DFT results

r²SCAN+D3(BJ) gives CTe2 [Pa-3] (at 3 GPa) a lowest zone-center optical phonon frequency (negative if imaginary) of 25.58 cm^-1.

r²SCAN gives HfPt2Si2 [I4/mmm] (on the lattice of HfNi2Si2) a lowest zone-center optical phonon frequency (negative if imaginary) of -67.10 cm^-1.